r2SCAN meta-GGA predicts that an O atom (bonded to 2 Ga and 1 Zn; 3.84 Å from the defect) at interstitial H (charge -1; as H on metal; nearest metals Zn at 1.7 Å, Zn at 1.9 Å, In at 2.2 Å, Zn at 2.7 Å and Ga at 3.5 Å) in amorphous InGaZnO_x (In/Ga/Zn molar ratio 1/1/2) (remark: not checked against measurements; a learned potential made the glass; usually not the lowest form at this charge; without the cell's charged background, about 0.2 eV higher per unit of positive charge; with the core hole its sign may differ) has an initial-state O 1s core-level shift (CLS) from the mean O binding energy in the defect-free film of 0.06 eV and an initial-state O 1s core-level binding energy shift relative to the same atom in the defect-free structure of -0.01 eV.
r2SCAN meta-GGA predicts that an O atom (bonded to 1 In, 1 Ga and 2 Zn; 3.98 Å from the defect) at interstitial H (charge -1; as a hydroxyl; nearest metals Ga at 2.6 Å, Zn at 2.6 Å, Ga at 2.7 Å, Zn at 2.7 Å and In at 3.0 Å) in amorphous InGaZnO4 (cooled at 270 K/ps) (remark: not checked against measurements; a learned potential made the glass; it may ionize in a larger cell; metals trap two of the electrons, and in HSE06 such forms are almost never as stable as charge +1; includes a lasting rearrangement of the glass; without the cell's charged background, about 0.2 eV higher per unit of positive charge; with the core hole its sign may differ) has an initial-state O 1s core-level shift (CLS) from the mean O binding energy in the defect-free film of 0.91 eV and an initial-state O 1s core-level binding energy shift relative to the same atom in the defect-free structure of 0.55 eV.
r2SCAN meta-GGA predicts that an O atom (bonded to 2 In and 1 Ga; 2.14 Å from the defect) at interstitial H (charge -1; as a hydroxyl; nearest metals In at 2.4 Å, In at 2.6 Å, Zn at 2.6 Å, In at 2.6 Å and In at 3.3 Å) in amorphous InGaZnO_x (In/Ga/Zn molar ratio 2/1/1) (remark: not checked against measurements; a learned potential made the glass; it may ionize in a larger cell; metals trap two of the electrons, and in HSE06 such forms are almost never as stable as charge +1; without the cell's charged background, about 0.2 eV higher per unit of positive charge; with the core hole its sign may differ) has an initial-state O 1s core-level shift (CLS) from the mean O binding energy in the defect-free film of -0.22 eV and an initial-state O 1s core-level binding energy shift relative to the same atom in the defect-free structure of -0.03 eV.
r2SCAN meta-GGA gives an O atom (bonded to 3 Ga; 2.41 Å from the defect) at an O vacancy holding one H (charge +1; as H on metal; the missing O was bonded to 4 Ga; nearest metals Ga at 1.8 Å, Ga at 2.0 Å, Ga at 2.2 Å, Ga at 2.2 Å and Ga at 3.3 Å) in amorphous ternary oxide containing indium and gallium in a mole ratio of 1 to 2 (remark: not checked against measurements; a learned potential made the glass; without the cell's charged background, about 0.2 eV higher per unit of positive charge; with the core hole its sign may differ) an initial-state O 1s core-level shift (CLS) from the mean O binding energy in the defect-free film of 0.20 eV and an initial-state O 1s core-level binding energy shift relative to the same atom in the defect-free structure of 0.11 eV.